Pd4GeSi (P-6) / PET-OMAD-S (machine-learned potential) / volume per atom: 14.3 Å^3/atom
rock-salt VC, (001) face, 10.3 Å thick film / DFT (PBEsol) / work function φ: 4.30 eV; vs experimental value: VC (Fm-3m): work function 3.85 eV (298 K)
Fe2Cu4PtNi (Amm2) / revTPSS (remark: doubtful: it includes the strain energy of another functional's geometry) / formation enthalpy: 0.04 eV/atom
NiPt (R-3m), (11-20) face, 6.8 Å thick film / MEAM (force field) / surface energy σ: 2.08 J m⁻²
ordered In0.5Ga0.5Se (P63mc), Ga-site Ge (Ge_{Ga}), doped at 1 in 8, biaxially strained by -1.5% in the (0001) plane / DFT-LDA (remark: doubtful: the moment doesn't fit the electron count, so bands are partly filled on this k-mesh) / net spin magnetisation per cell: 0.709 μ_B / largest local spin magnetic moment μ_spin: 0.123 μ_B
Li5AlO4 (Pmmn), (010) surface, 12.8 Å film / PBE0@PBE / electron affinity: 1.12 eV
Hf2Zr2N3 (R3m), W substituting for Hf (6-fold site), 1 in 8 / DFT (r2SCAN) (remark: doubtful: it includes the strain energy of another functional's geometry) / substitution energy E_sub: 3.91 eV
InNbO4 (P2/c), (001) surface, 7.7 Å film / DFT (r2SCAN) / electron affinity: 3.79 eV
FeSi-type CrSi / DFT (PBEsol) / formation enthalpy: -0.37 eV/atom; vs experimental value: formation enthalpy -15 kcal/mol (298 K)
VNiSi (F-43m) / PET-OMat-S (machine-learned potential) / minimum optical phonon frequency ω_min at the Γ point (imaginary modes negative): 281.1 cm-1
AuInSeTe (R3m), (11-20) face, 6.8 Å thick film / rev-vdW-DF2 / electron affinity: 4.77 eV
BiSeI (Pnma), (010) face, 8.5 Å thick film / DFT (r2SCAN) / ionization energy: 6.12 eV; vs experimental value: BiSeI (Pnma): ionisation energy 6.3 eV (approximate; BiOI contamination observed on sample surface)
GdCuAs2 (P4/nmm), (100) face, 5.9 Å thick film / DFT (PBE) / largest local spin magnetic moment μ_spin: 6.931 μ_B
Ga6PNAs4 (Cm) / PET-OMAD-S (machine-learned potential) / formation enthalpy: -0.25 eV/atom
ZrCoH3 (Cmcm), (010) surface, 20.6 Å film / DFT (PBEsol) / DOS near EF (about ±0.2 eV): 0.470 states/eV per atom
TaRhS4, 2D sheet / r²SCAN+rVV10 (remark: doubtful: it includes the strain energy of another functional's geometry) / formation enthalpy: -0.94 eV/atom
PtCuAl4 (P4/mmm) / DFT (PBE) / volume per atom: 16.9 Å^3/atom
PbSe (Cmcm), 2D sheet, 1-layer-thick film / optB88-vdW / reciprocal of the direction-averaged inverse hole effective mass: 0.149 m_e
Al5GaN4AsP (P3) / DFT (PBEsol) / bulk modulus K: 134 GPa
ordered Ga0.5Al0.5N (P3m1), (11-20) face, 4.8 Å thick film / HSE06@PBE / electron affinity: 3.61 eV
ordered Sn0.5Ge0.5Se0.5Te0.5 (Pm), 2D sheet, number of layers: 2 / DFT-LDA (remark: doubtful) / ionization energy: 4.34 eV
V2WGe6 (C222) / PET-OMAD-S (machine-learned potential) / volume per atom: 14.4 Å^3/atom
rock-salt CrN (Fm-3m), (110) surface, 4.3 Å film / CHGNet 0.3.0 (machine-learned potential) (remark: not the ground state) / surface energy σ: 0.95 J m⁻²
HfZrTiN3 (Imm2), (010) face, 4.4 Å thick film / DFT (r2SCAN) / calculated VBM–CBM gap: 0.00 eV
GaAl5N6 (P31m), N-site O (O_{N}) (site 3 of 3), 16.7% O substitution / DFT (PBEsol) / calculated width of the largest electronic gap close to EF: 2.950 eV / calculated energy gap between occupied and unoccupied states: 0.000 eV
thiogallate-type CdAl2S4, neutral Al-site vacancy (V_{Al}) (site 1 of 2), supercell size: 35 atoms, reference: pure elements / DFT (PBE) (remark: doubtful: it includes the strain energy of another functional's geometry) / ΔEf: 5.62 eV
ordered Sb2Se1.5Te1.5 (C2/m), 2D sheet, number of layers: 2 / PBE+D3 (remark: doubtful: the gap is so narrow that the bands may be inverted) / reciprocal of the direction-averaged inverse hole effective mass: 0.232 m_e
TiCuAl3 (P3m1), (11-20) face, 8.3 Å thick film / DFT (PBEsol) / work function φ: 4.16 eV
ordered Pt2Si0.75Ge0.25 (P4/mmm) / PET-OMAD-S (machine-learned potential) / formation enthalpy: -0.66 eV/atom
AlSnN2Br (I-4m2), (100) face, 3.7 Å thick film / DFT-LDA (remark: doubtful: it includes the strain energy of another functional's geometry) / surface energy σ: 0.51 J m⁻²
Sb3GaSe4Te2, sheet / DFT (PBE) / cell parameter a: 4.123 Å / cell length b: 6.667 Å / z_max − z_min of the atomic positions: 8.118 Å
GeBi2Te4, neutral Bi vacancy (site 1 of 2) in a sheet, under +1% of biaxial strain in its plane, 28-atom cell / DFT (PBEsol) (remark: doubtful) / work function φ: 5.37 eV